DFT results

PBEsol on r2SCAN+rVV10 geometries predicts that a free-standing (001) slab of monoclinic (P21/c) Hf<sub>0.5</sub>Zr<sub>0.5</sub>O<sub>2</sub> with 6 cation layers (Hf and Zr in alternate planes, 2×1 cell, bare, doped with 1 Zn for Hf and 1 O vacancy per 53 Å² cell, dopants in the middle layers) (remark: not checked against measurements; its sign can depend on which middle layer the dopants took) has a change on doping in the vacuum-level step (face with the higher vacuum level before doping minus face with the lower vacuum level before doping) of 0.24 eV.